DFT results

Compound & Space group & Method & Result \\
\hline
Mg$_4$Ni$_5$Bi$_4$ & R3m, rhombohedral & r²SCAN & states at Fermi level with spin-orbit coupling 0.49 per eV per atom \\
LaPt$_3$P & I4mm, tetragonal & r²SCAN & states at Fermi level with spin-orbit coupling 0.48 per eV per atom; cohesive energy with spin-orbit coupling 5.62 eV/atom \\
Ca$_2$PtIn$_6$ & P$\bar{3}$m1, trigonal & r²SCAN & states at Fermi level with spin-orbit coupling 0.43 per eV per atom \\
MgIr5Zn6 & Immm & r²SCAN & states at Fermi level with spin-orbit coupling 0.32 per eV per atom; cohesive energy with spin-orbit coupling 3.78 eV/atom \\
La$_4$BiNTe & Cmcm, orthorhombic & r²SCAN+rVV10 & states at Fermi level with spin-orbit coupling 0.60 per eV per atom \\
Y6Si2Bi & Immm & r²SCAN & states at Fermi level with spin-orbit coupling 0.57 per eV per atom \\
Ac$_4$Bi$_2$N$_2$S & C2/m, monoclinic & r²SCAN+rVV10 & states at Fermi level with spin-orbit coupling 0.18 per eV per atom \\
LiAuNpTe$_3$ & Cmcm, orthorhombic & r²SCAN+rVV10 & states at Fermi level with spin-orbit coupling 0.41 per eV per atom \\
LaAu$_3$Al$_2$ & Cmmm, orthorhombic & r²SCAN & states at Fermi level with spin-orbit coupling 0.42 per eV per atom \\
Cu2Au5Zn5 & C2/m & r²SCAN & states at Fermi level with spin-orbit coupling 0.25 per eV per atom \\
Mg3IrIn & P21/m & r²SCAN & states at Fermi level with spin-orbit coupling 0.39 per eV per atom \\
Ni2Sb3As & Pm & r²SCAN & states at Fermi level with spin-orbit coupling 0.39 per eV per atom \\
LiCaPt$_2$Si$_2$ & P$\bar{3}$m1, trigonal & r²SCAN & states at Fermi level with spin-orbit coupling 0.37 per eV per atom; cohesive energy with spin-orbit coupling 4.79 eV/atom \\
LaAu$_2$ZnAl$_2$ & P$\bar{3}$m1, trigonal & r²SCAN & states at Fermi level with spin-orbit coupling 0.48 per eV per atom \\
IrCu$_4$Zn$_5$ & P4/mmm, tetragonal & r²SCAN & states at Fermi level with spin-orbit coupling 0.25 per eV per atom; cohesive energy with spin-orbit coupling 3.07 eV/atom \\
Co2Pd8Pt & C2/m & r²SCAN & states at Fermi level with spin-orbit coupling 0.93 per eV per atom \\